Os in P6₃/mmc, Bi substitutional (BiOs) by RPBE on r2SCAN geometries (remark: not checked against measurements) → heat of solution of Bi from bulk bismuth 4.29 eV
reaction Al(CH3)2Cl* → Al(CH3)2* + Cl* on Al-terminated γ-TiAl(110) precovered with 8.8 CH3 per nm², cell cross-section 1.37 nm^2 by rev-vdW-DF2 (remark: this method missed its lab check on clean surfaces' barriers; the layer has a lower arrangement that the search missed; the barrier may be too high, as the path starts above the reactants' lowest state; the saddle has no imaginary mode on a rigid slab; the surface itself rearranges; counts from the reactant's rearranged layer; the top may be too high, as its layer is in a higher form than the reactant's; the search may have missed a lower arrangement of the layer; may include a further rebuilding of the surface; the layer is metastable) → Ea,app (from the gas-phase reactant) 0.93 eV
VN in Fm-3m, tensile axis ∥ [111], all other σij = 0 by DFT (r2SCAN) (remark: this method missed its lab check; in r2SCAN the structure is unstable, or nearly so, even before it's strained; another distortion may set in much earlier; earlier instabilities weren't tested) → ideal tensile strength σ_ideal at the first Cauchy stress maximum 114.5 GPa, ideal strength normalized by Young's modulus 0.294
N dangling bond (backed by three Si) with S in place of the N near the interface of Si3N4 on Si(111), 5.1 Å into the a-Si₃N₄ from interface 1 by HISS (remark: one site in one model; shallow levels aren't counted) → single stable charge state over the full range of EF in the Si gap 0.00 e
amorphous indium tin zinc oxide (In:Sn:Zn = 4:1:1 in atomic ratio) with interstitial hydrogen, 150-atom cell, configuration 3, Fermi energy at the conduction band edge, ½H₂ reference by DFT (r2SCAN) (remark: a learned potential made the glass; not checked against measurements) → formation energy at the most stable site in charge state +1 -1.72 eV, formation energy E_f at the most favorable site for charge -1, with the -1 state restricted to the hydride 1.31 eV
amorphous indium gallium oxide with an atomic In:Ga ratio of 1:5, O atom (bonded to 1 In and 2 Ga at 1.86 to 2.13 Å), sample 3, generated by quenching, no defect introduced by DFT (r2SCAN) (remark: such values missed their lab check; a learned potential made the glass) → oxygen-17 quadrupolar coupling C_Q 5.87 MHz, EFG asymmetry parameter η 0.25
Ge(100)-(2×1), with one OH and one H on each dimer, and every OH on the same side of the row, F atom (in F2N; bonded to N; one of 2 alike) of reacted NF3 (split into F2N (on Ge) and F (on Ge)), coverage 0.78 per nm² by r2SCAN ΔSCF on r2SCAN+rVV10 geometries (remark: not checked against measurements; other products may be lower) → F 1s binding-energy shift excluding final-state relaxation, relative to F bound to N in gaseous NF₃ -1.10 eV
OH-terminated amorphous HfO₂ (6.7 OH nm⁻²), F atom (in C5HF6O2; bonded to C; one of 6 alike) of reacted hexafluoroacetylacetone (enol) (split into C5HF6O2 (on Hf) and H (on O)), surface concentration Γ = 0.84 nm⁻² by HSE06 ΔSCF on r2SCAN+rVV10 geometries (remark: not checked against measurements; one small patch, and a learned potential made the glass; other products may be lower) → core-level F 1s binding-energy shift relative to F bonded to C in gaseous Hhfac, a mean over 6 such atoms -1.72 eV
GaN(0001)–Al₂O₃ interface structure, Ga atom (bonded to 4 N at 1.92 to 2.02 Å; 2.4 Å from the defect's centre; 3.5 Å into the GaN from the interface at the Ga face (0001) of GaN) at interstitial H (charge +1; 1.3 Å into the GaN from the interface at the Ga face (0001) of GaN) in a stack by hybrid DFT (HSE06) (remark: one small model of the interface; the glass has partly ordered) → Ga IAO charge (ground state) 0.87 e
quartz (SiO₂) in P3₂21, Hf-Mg pair (HfSi–MgSi), charge -1, spin 1/2, about C1 symmetry, nucleus: O with 1 Hf at 2.01 Å and 1 Mg at 2.03 Å, with the most spin by PBEsol on HSE06 geometries (remark: HSE06, which gave the structure, may spread the hole too far) → a_iso(¹⁷O) -27.2 MHz, axial component of the ¹⁷O hyperfine tensor, (A∥ − A_iso)/2 -94.0 MHz, ¹⁷O NQCC -11.4 MHz, site spin magnetisation (Voronoi-cell integration) 0.653 electrons
antipolar Pbca-ZrO₂ with 6.25% of the host cations replaced by gallium and 1.56% of the oxygen sites left vacant to compensate, polar-phase (001) in-plane lattice, ε∥ = -2%, this phase in its lowest-energy epitaxial orientation, single quasirandom Zr₃₀Ga₂O₆₃ supercell by DFT (r2SCAN) (remark: not checked against measurements) → shortest pseudocubic lattice parameter 4.960 Å, intermediate pseudo-cubic cell parameter 5.175 Å, maximum pseudocubic lattice parameter 5.256 Å
HfSiO4 in I41/amd, Sc on Hf's site, charge +1, spin 1, about C1 symmetry, nucleus: Sc with 8 O at 2.05 to 2.77 Å, part of the defect, 2.29 Å from the atom with the most spin by PBEsol on HSE06 geometries (remark: not checked against measurements; a lower, rearranged state exists) → e²qQ/h of ⁴⁵Sc -16.5 MHz
Si, Pt interstitial (Ptᵢ), total magnetic moment 1 μB for q = +1 and 0 μB for q = 0 by HISS + one-dimensional multiphonon theory with HSE06 coupling (remark: from an extrapolated curve; near or past the s-wave limit, so it only shows fast capture; such values missed their lab check badly, and real capture can be far faster) → direct MPE hole capture cross section at 300 K (initial charge 0) 2.1e-13 cm²
H₂O₂/NH₃-mediated oxidation of the Si-Si bond of SiH(OSiH₃)₂-SiH₃ (cluster model for native silicon oxide) in water, 3 additional explicit water molecules, 1 M preassociated etchant, stepwise oxidation by ωB97M-V/SMD//B3LYP-D4 (remark: this method missed its lab check) → Gibbs energy change ΔG for forming the prereaction complex from the separated reactants at 25 °C 35.5 kJ mol⁻¹, free energy of the adduct intermediate relative to the isolated reactants at 25 °C 21.2 kJ mol⁻¹, Gibbs free energy change from the separate reactants to transition state 2 (Si–O bond formation, Si–Si and O–O bond rupture, H transfer) at 25 °C 53.3 kJ mol⁻¹, free energy of the product complex with respect to the isolated reactants at 25 °C -522.7 kJ mol⁻¹
diffusion of the pair of substitutional W and a vacancy on Ni sites along the Σ5 (310)[001] symmetric tilt grain boundary in CsCl-type NiAl by DFT (PBEsol) (remark: not checked against measurements; a path might leave an antisite behind; a lower path may exist) → migration energy along [1-30] 3.92 eV, lowest-direction migration energy relative to bulk -0.30 eV, migration barrier in the easiest direction minus the bulk's, plus the segregation energy -1.50 eV
amorphous gallium zinc oxide with an atomic Ga:Zn ratio of 2:1, Ga atom (bonded to 5 O; 2.60 Å from the defect) at interstitial H (charge +1; as a hydroxyl; nearest metals Ga at 2.3 Å, Ga at 2.4 Å, Ga at 2.6 Å, Zn at 2.6 Å and Zn at 3.0 Å) by HSE06 on r2SCAN geometries (remark: such values missed their lab check; a learned potential made the glass) → ⁷¹Ga quadrupole coupling C_Q (eQV_zz/h) -24.8 MHz